Al1 F4 Na1 in P2₁/c
functional: DFT-r2SCAN
remark: without LO-TO splitting
top zone-centre optical mode: 728 cm-1

Hg2 I2 Te2 Zn1 in P1
functional: r²SCAN+rVV10
magnetic moment per atom: 0.00 Bohr magnetons per atom

Bi1 Hg1 Pt2 in P6̄m2
functional: anisotropic Eliashberg theory in r²SCAN
anisotropic Eliashberg T_c (r2SCAN): 0.0 K

Cs1 Mg1 O4 V1 in R3
functional: r²SCAN+rVV10
E_form: -2.70 eV per atom

As2 Ti3 Zr1 in I4/mmm
functional: DFT-PBEsol
magnetic moment per atom: 0.00 Bohr magnetons per atom

α-Bi₂Ti₄O₁₁
functional: DFT-r2SCAN
theoretical density: 6.24 g/cc
decomposition energy ΔE_d (compound minus competing phases): -5 meV atom⁻¹
cohesive energy of the solid: 5.96 eV per atom
measured: density = 6.1 g/cm³ (single crystal, pycnometric)

BiSb(AsO4)2 in Pm
functional: DFT-r2SCAN
E_form: -1.39 eV per atom

In1 Ti1 in P4/mmm
functional: DFT-PBEsol
resistivity of a square wire of width 8 nm at 300 K: 20.9 μΩ-cm